DFT results

We ran transition-state theory on RPBE//r2SCAN+rVV10 on the reaction Ta-O-H* + AlMe3 → Ta-O-AlMe2* + CH4 (next cycle's ligand exchange; following O-H* + TaCl5 → O-TaCl4* + HCl and then O-TaCl4* + H2O → O-TaCl3(OH)* + HCl and then O-TaCl3(OH)* + H2O → O-TaCl2(OH)2* + HCl and then O-TaCl2(OH)2* + H2O → O-TaCl(OH)3* + HCl and then O-TaCl(OH)3* + H2O → O-Ta(OH)4* + HCl; the grafted Ta is bonded to one O and one OH of the surface) on α-cristobalite SiO2(101) with 4.9 single silanols per nm² (1.63 nm² cell) (remark: r2SCAN+rVV10 missed its lab check on barriers) and found that its log10 of the rate constant of crossing the barrier in s⁻¹ (from the adsorbed state, 100 °C) is 5.4, its log10 of the rate constant of crossing the barrier in s⁻¹ (from the adsorbed state, 200 °C) is 7.2, its log10 of the rate constant of crossing the barrier in s⁻¹ (from the adsorbed state, 300 °C) is 8.4 and its log10 of the rate constant of crossing the barrier in s⁻¹ (from the adsorbed state, 400 °C) is 9.2.
When an F atom (in ClF, which has no bond to the surface; bonded to Cl; accepting an H bond from O) of reacted ClF3 (split into ClF (with no bond to the surface) and 2 × F (on Hf)) on amorphous HfO2 surface at a coverage of 6.7 OH per nm² (adsorbed at a surface density of 0.84 × 10¹⁴ per cm²) is calculated with PBEsol ΔSCF on r2SCAN+rVV10 geometries (remark: not checked against measurements; one small patch, and a learned potential made the glass; other products may be lower; less sure, as electrons probably drifted into a level that the hole pulls down), the core-level F 1s binding-energy shift (relative to F bonded to Cl in gaseous ClF3, a mean over 3 such atoms) is -3.57 eV.